Computed values

| Crystal | Symmetry | System | Method | Remark | Result |
|---|---|---|---|---|---|
| AgAl3As2Se2 | P-4m2 | As_Al, defect at 1d (0, 0, 0.5), synthesis conditions under which it forms most readily | r²SCAN with HSE06 band edges | further charges may be stable | formation energy in the +1 charge state with the Fermi level at the valence band maximum 0.58 eV; formation energy in the 0 charge state with the Fermi level at the valence band maximum 1.48 eV |
| Fe3Pt | Fm-3m | (100) surface, ending in half a plane of Fe over FePt | r²SCAN | - | outward shift δz of outer Fe atoms with respect to mid-slab -0.22 Å |
| CdClF | R-3m | - | r²SCAN+rVV10 | - | layer thickness between outermost atomic planes 5.94 Å; lattice strain on going from bulk to free-standing monolayer -0.2 %; layer-to-layer distance in the crystal 8.85 Å; minimum interlayer atom–atom distance 3.68 Å |
| Cu2CdGeTe2Se2 | C2 | V_Se, at the chemical potential limit most favorable to the defect | r²SCAN+rVV10 with HSE06 band edges | further charges may be stable | formation energy with the Fermi level at midgap 1.53 eV |
| (131)-oriented SrIn surface | Fdd2 | outermost layer Sr, subsurface Sr and In | r²SCAN | - | workfunction 2.8 eV |
| Y2SiO4S | Pbcm | (011) surface, ending in O over S, from the bulk band edges | r²SCAN | - | electron affinity 1.8 eV |
| BaSn2S5 | Pccn | (010) surface, ending in half a plane of BaS over S, from the bulk band edges | r²SCAN+rVV10 | - | electron affinity 3.5 eV |
| (100)-oriented Cs3BiO3 surface | P213 | outermost layer Cs2O, subsurface O, from the bulk band edges | r²SCAN+rVV10 | - | valence band maximum below the vacuum level 3.6 eV |
| WB4 (tungsten tetraboride) | P63/mmc | (10-10)-oriented surface, outermost layer WB4, subsurface WB4 | r²SCAN | - | workfunction 5.4 eV |
| MgNb3O8 | Cm | (40-1) surface, ending in 0.5 O (out of 2 O) over O, from the bulk band edges | r²SCAN | - | valence band maximum below the vacuum level 4.3 eV |
| Ag2SbBS4 | Pmn21 | (100) surface, ending in half a plane of Ag over S, SbBS2, S, 2 Ag and S | r²SCAN | - | E_surf 0.5 J m-2 |
| LaNi2Sn2 | P4/nmm | (001) surface, ending in Ni over 2 Sn | r²SCAN | - | workfunction 4.5 eV |
| PoO2 (polonium dioxide) | Fm-3m | Zr_Po, at the chemical potential limit most favorable to the defect | r²SCAN with HSE06 band edges | further charges may be stable | formation energy with the Fermi level at midgap 0.57 eV |
| C8H10BaN2O7 | C2/c | (11-1) surface, ending in H2O (out of CH4O2N) over CH, C (out of CO), O (out of CO), H, BaCO, CH2ON (out of CH4O2N) and CON | r²SCAN+rVV10 | - | outward shift δz of outer H atoms with respect to mid-slab 0.16 Å; outward shift δz of outer O atoms with respect to mid-slab -0.08 Å |
| (011)-oriented Ba2FeSbS5 surface | Pnma | outermost layer BaS, subsurface SbS2 | r²SCAN+rVV10 | - | E_surf 0.4 J m-2 |
| Ca10Pt7Si3 | P63/mcm | (0001) surface, ending in 3 Pt over 3 Ca | r²SCAN | - | workfunction 3.2 eV |
| (100)-oriented ordered MgTe0.2Se0.8 surface | I-4m2 | outermost layer Mg5TeSe4, subsurface Mg5TeSe4, from the bulk band edges | HSE | - | electron affinity 3.3 eV |
| ordered Hf0.5Zr0.5O2 | Pc | W_Hf–Si_Hf complex, compositionally ordered alloy | r²SCAN | - | pair binding energy (positive means attraction) for Si_Hf^{•} + W_Hf^{••} ⇌ (Si_Hf-W_Hf)^{•••} 0.35 eV; pair binding energy (positive means attraction) for Si_Hf^{×} + W_Hf^{••} ⇌ (Si_Hf-W_Hf)^{••} 0.71 eV; pair binding energy (positive means attraction) for Si_Hf^{×} + W_Hf^{•} ⇌ (Si_Hf-W_Hf)^{•} 0.50 eV; pair binding energy (positive means attraction) for Si_Hf^{×} + W_Hf^{×} ⇌ (Si_Hf-W_Hf)^{×} 0.09 eV; pair binding energy (positive means attraction) for Si_Hf^{×} + W_Hf′ ⇌ (Si_Hf-W_Hf)′ 0.44 eV |
| Cd2SnAs4 | Pnma | (001) surface, ending in 2 As over 2 Cd, from the bulk band edges | r²SCAN+rVV10 | - | valence band maximum below the vacuum level 4.8 eV |
| (100)-oriented SrHo2S4 surface | Pnma | outermost layer Sr, subsurface S, from the bulk band edges | HSE | 4f levels left out | valence band maximum below the vacuum level 5.2 eV |
| YSi0.75Co0.25 | Cmcm | random substitutional alloy | r²SCAN | - | formation energy from the elements -0.7 eV per atom |
| (100)-oriented calcium metasilicate-walstromite surface | - | outermost layer O (out of CaO), subsurface O, Ca (out of CaO) and SiO, from the bulk band edges | r²SCAN | - | valence band maximum below the vacuum level 7.8 eV |
| monoclinic zirconium dioxide | P21/c | Ga_Zr–C_O complex | HSE | shallow levels aren't counted | lowest stable net charge -3 e |
| GdAg2Si2 | I4/mmm | (101) surface, ending in Ag over Si | r²SCAN | - | workfunction 4.5 eV |